DFT results

bare NiAl(110) versus methylated amorphous SiO2 (a model of SiOCH), with 2.8 Si-CH3 and 1.4 OH per nm², initial uptake of tricarbonyl(2,3-dimethylbutadiene)ruthenium with no inhibitor, precursor at 10 Pa; transition-state theory on r2SCAN+rVV10 (no better than guessing on published processes) (remark: this method missed its lab check on sticking probabilities; first steps on ideal surfaces, not a film's selectivity; one patch of a glass that a learned potential made; the slab may have a lower form; this approach missed its lab check on selectivity; uptake on NiAl(110) may be too high; uptake on SiOCH may be too low); log10(rate on NiAl(110) / rate on SiOCH) at 150 °C: 13.3